Computed values

zincblende BN, Mg$_{\mathrm{B}}$, charge 0, spin 1/2, about C3v symmetry, nucleus: N with 3 B at 1.50 to 1.51 Å and 1 Mg at 1.82 Å, 3.02 Å from the atom with the most spin, mean of 3 alike; HSE06; isotropic ¹⁴N hyperfine coupling a 0.91 MHz; axial ¹⁴N hyperfine coupling b (A∥ = a + 2b) 1.99 MHz; quadrupole coupling eQVzz/h of ¹⁴N -3.17 MHz; field-gradient asymmetry η 0.04; net spin on the atom (in its Voronoi cell) 0.031 electrons; net s spin on the atom (in its PAW sphere) 0.001 electrons
wurtzite AlN (space group P63mc), Ga on Al's site next to O on N's site, charge 0, spin 1/2, about Cs symmetry, nucleus: N with 4 Al at 1.89 to 1.90 Å, 3.6 Å from the atom with the most spin, mean of 2 alike; PBEsol on HSE06 geometries (remark: this charge is never the stable one); isotropic ¹⁴N hyperfine coupling a 7.74 MHz; axial ¹⁴N hyperfine coupling b (A∥ = a + 2b) 0.41 MHz; quadrupole coupling eQVzz/h of ¹⁴N 0.26 MHz; net spin on the atom (in its Voronoi cell) 0.013 electrons
GaN, Fe$_{\mathrm{Ga}}$–N$_{\mathrm{i}}$, charge -1, spin 3/2, about Cs symmetry, nucleus: N with 3 Ga at 1.91 Å and 1 Fe at 2.10 Å, 2.1 Å from the atom with the most spin; PBEsol on HSE06 geometries; isotropic ¹⁴N hyperfine coupling a 6.79 MHz; axial ¹⁴N hyperfine coupling b (A∥ = a + 2b) 1.08 MHz; quadrupole coupling eQVzz/h of ¹⁴N -0.95 MHz; net spin on the atom (in its Voronoi cell) 0.102 electrons